First-principles data

At the r2SCAN+rVV10 level, a surface O atom (bonded to Ti; accepting an H bond from N, accepting an H bond from O; 0.2 Å below the adsorbate-free surface's top heavy atom) beside reacted SiMe2(NMe2)2 (turned into C6H19N2Si (with H from the slab, with no bond to the surface)) on (001)-oriented anatase TiO<sub>2</sub> after surface hydroxylation (4.7 × 10¹⁴ terminal OH groups/cm²) (surface concentration Γ = 0.78 nm⁻²) (remark: the real surface's full reconstruction is left out; other products may be lower) shows an O–Ti bond length of 1.71 Å, a r(H···A) as hydrogen-bond acceptor from O–H of 1.50 Å and a r(H···A) as hydrogen-bond acceptor from N–H of 1.52 Å.

At the r2SCAN+rVV10 level, a surface O atom (bonded to 3 Ti, and to Hf of the adsorbate; 0.2 Å above the adsorbate-free surface's top heavy atom) beside intact adsorbed HfI4 on O-terminated TiN(111) (1 ML of O on the sites of the next N layer, with H on one third of the O atoms) (surface concentration Γ = 1.08 nm⁻²) (remark: an idealized termination) shows an O–Ti bond length of 2.17 Å and a bond length between surface O and adsorbate Hf of 2.02 Å.